When a Ga atom (bonded to 4 O at 1.82 to 1.93 Å) in InGaZnO$_4$ (amorphous, low density, 5.24 g/cm³) (no defects, quench #3) is calculated with r²SCAN (remark: such values missed their lab check; a learned potential made the glass), the ⁷¹Ga quadrupolar coupling constant C_Q is 24.5 MHz and the electric field gradient asymmetry parameter is 0.47.